Computed values

According to DD-PBE0 on HSE06 geometries, Co on a lattice site in C (Fd-3m) (charge 0, spin 1/2, about C2v symmetry, nucleus: C with 4 C at 1.51 to 1.55 Å, 2.62 Å from the atom with the most spin, mean of 4 alike) has an A_iso(¹³C) of 10.3 MHz, an anisotropic ¹³C HFC A_aniso (A∥ = A_iso + 2A_aniso) of 1.60 MHz and a site spin magnetisation (Voronoi-cell integration) of 0.012 electrons.

According to DD-PBE0 on HSE06 geometries, the S-S pair (S_C–S_C) in 4H-SiC (4H polytype, charge +1, spin 1/2, on the hexagonal site of C and the quasi-cubic site of C, about Cs symmetry, nucleus: C with 4 Si at 1.88 to 1.89 Å, 3.56 Å from the atom with the most spin, mean of 2 alike) has an A_iso(¹³C) of 27.5 MHz, an anisotropic ¹³C HFC A_aniso (A∥ = A_iso + 2A_aniso) of 0.23 MHz and a site spin magnetisation (Voronoi-cell integration) of 0.005 electrons.